HISS run on Nb4TaMo3 in P4/mmm, #123 finished: near-Fermi-level density of states (DOS, window half-width ≈ 0.2 eV) = 0.755 states/eV per atom
r2SCAN+D3(BJ) run on Sn3SSe3Te2 in P3m1, on the lattice of Zr3SSe3Te2 finished: near-Fermi-level density of states (DOS, window half-width ≈ 0.2 eV) = 0.220 states/eV per atom
DFT-LDA run on Ni3AgN in Pm-3m, #221, biaxially strained by +1.5% in the (001) plane finished: near-Fermi-level density of states (DOS, window half-width ≈ 0.2 eV) = 1.026 states/eV per atom, largest local magnetic moment (spin contribution) = 0.000 μ_B, total energy per atom referenced to zero strain = 5.555 meV atom⁻¹, average in-plane stress (tensile positive) = 5.638 GPa
GGA-PBEsol run on ZrPd2P2 in P-3m1, #164 finished: near-Fermi-level density of states (DOS, window half-width ≈ 0.2 eV) = 0.621 states/eV per atom, G_Hill = 60.31 GPa, Hill Young's modulus E_H = 161.1 GPa, C11 = 234.2 GPa, C12 = 114.8 GPa, C13 = 137.1 GPa
HSE12s run on BaMgAu2 in R-3m, #166 finished: near-Fermi-level density of states (DOS, window half-width ≈ 0.2 eV) = 0.441 states/eV per atom, average electron speed at the Fermi level = 6.987 10⁵ m/s
r²SCAN run on Ru5Ga in Cmmm, #65 finished: near-Fermi-level density of states (DOS, window half-width ≈ 0.2 eV) = 1.180 states/eV per atom, G_Hill = 99.74 GPa, Hill Young's modulus E_H = 266.5 GPa, Poisson's ratio (Voigt–Reuss–Hill average) = 0.336, polycrystalline P-wave velocity = 5.904 km/s, speed of sound (shear waves, polycrystal) = 2.935 km/s
DFT-LDA run on MgCd3 in Pm-3m, on the lattice of MgIn3 finished: near-Fermi-level density of states (DOS, window half-width ≈ 0.2 eV) = 0.400 states/eV per atom, average electron speed at the Fermi level = 12.39 10⁵ m/s
r2SCAN+SOC run on LaCoP in I41md, -1.6% biaxial strain in the (001) plane finished: near-Fermi-level density of states (DOS, window half-width ≈ 0.2 eV) = 0.928 states/eV per atom, total energy per atom referenced to zero strain = 5.431 meV atom⁻¹, average in-plane stress (tensile positive) = -3.041 GPa
WC run on Ti3N in P6_322, #182 (remark: doubtful: the average over energy may be far from the value at the Fermi level itself, and can even change the other way) finished: near-Fermi-level density of states (DOS, window half-width ≈ 0.2 eV) = 0.587 states/eV per atom
OFR2 run on Ca2Ni3 in P-3m1, #164, cell parameters taken from Sr2Ni3 finished: near-Fermi-level density of states (DOS, window half-width ≈ 0.2 eV) = 0.934 states/eV per atom
OFR2 run on Y2AsTe in R-3m, #166, cell parameters taken from Sc2AsTe finished: near-Fermi-level density of states (DOS, window half-width ≈ 0.2 eV) = 0.317 states/eV per atom, average electron speed at the Fermi level = 7.218 10⁵ m/s
GGA-PBEsol run on TiAuAg2 in I4/mmm finished: near-Fermi-level density of states (DOS, window half-width ≈ 0.2 eV) = 0.828 states/eV per atom, average electron speed at the Fermi level = 2.678 10⁵ m/s, spin polarization near E_F = 5.13 %, G_Hill = 45.87 GPa, Hill Young's modulus E_H = 124.4 GPa, C11 = 180.2 GPa
rVV10 run on Zr2WC2 in R3m, #160, cell parameters taken from Ti2WC2 finished: near-Fermi-level density of states (DOS, window half-width ≈ 0.2 eV) = 0.501 states/eV per atom
DFT-LDA run on Ti2Au in I4/mcm, #140 finished: near-Fermi-level density of states (DOS, window half-width ≈ 0.2 eV) = 1.466 states/eV per atom
GGA-PBEsol run on In2AsN in P4/mmm, #123 finished: near-Fermi-level density of states (DOS, window half-width ≈ 0.2 eV) = 0.460 states/eV per atom, average electron speed at the Fermi level = 5.383 10⁵ m/s
WC run on Mn2N in P6_3/mmc, #194, at 2 GPa finished: near-Fermi-level density of states (DOS, window half-width ≈ 0.2 eV) = 0.846 states/eV per atom